PBEsol on HSE06 geometries run on bixbyite In2O3, substitutional phosphorus on the oxygen site (P_O), charge +2, spin 1/2, about C1 symmetry, nucleus: In with 5 O at 2.11 to 2.23 Å and 1 P at 2.74 Å, 2.74 Å from the atom with the most spin (remark: this charge is never the stable one; the isotropic part lacks core polarization) finished: indium-115 isotropic HFC constant = 47.7 MHz, b(¹¹⁵In) (A∥ = a + 2b) = 19.9 MHz